Crystal & Space group & Theory & Theoretical band gap E$_g$ [eV] \\
\hline
HfGeSn$_2$O$_8$ & Immm & PBE0@PBE & 3.65 \\